1. FeIr2Pd (space group R3m), (11-20) face, 6.7 Å film: r2SCAN meta-GGA surface energy 2.31 J/m2
2. Y2TeS (space group R3m), (11-20) face, 7.9 Å film: r2SCAN meta-GGA surface energy 1.01 J/m2
3. FeGaGe (space group Fddd), (010) face, 8.5 Å film: DFT (PBEsol) surface energy 1.47 J/m2
4. rhombohedral polonium, (10-10) face, 5.5 Å film: DFT (PBEsol) surface energy 0.44 J/m2
5. Ag8Al (space group I4/mmm), (001) surface, 8.1 Å film: HISS (remark: doubtful: it includes the strain energy of another functional's geometry) surface energy 0.97 J/m2
6. ScAu2Zn2Ga (space group P-3m1), (11-20) face, 4.5 Å film: DFT (PBEsol) surface energy 1.07 J/m2
7. GdCuOSe (space group P4/nmm), (100) face, 5.8 Å film: HSE06 hybrid DFT (remark: doubtful: it includes the strain energy of another functional's geometry) surface energy 0.97 J/m2
8. Zr2CoS4 (space group Cm), (010) surface, 5.4 Å film: HSE06 hybrid DFT (remark: doubtful: it includes the strain energy of another functional's geometry) surface energy 0.81 J/m2
9. Sc2Zr2O7 (space group C2/m), (110) face, 5.3 Å film: rigid-ion Morse (force field) surface energy 1.10 J/m2
10. LaTlSSe (space group R3m), (11-20) surface, 10.7 Å film: DFT-LDA (remark: doubtful: it includes the strain energy of another functional's geometry) surface energy 0.69 J/m2
11. NbMnCoGa (space group F-43m), (110) face, 6.2 Å film: DFT-LDA (remark: doubtful: it includes the strain energy of another functional's geometry) surface energy 2.66 J/m2
12. In5PAsSb3 (space group Imm2), (010) face, 6.7 Å film: r2SCAN meta-GGA surface energy 0.52 J/m2
13. Ta4Ir (space group I4/m), (100) face, 7.1 Å film: PET-MAD-S 1.6 (machine-learned potential) surface energy 2.68 J/m2
14. ZrBi (space group P4/nmm), (001) face, 12.5 Å film: r2SCAN meta-GGA surface energy 0.18 J/m2
15. TlSe-type InGaSe2, (100) face, 8.1 Å film: TM (remark: doubtful: it includes the strain energy of another functional's geometry) surface energy 0.20 J/m2
16. MgNiO3 (space group Pnma), (001) face, 9.7 Å film: PET-OMat-S (machine-learned potential) surface energy 1.17 J/m2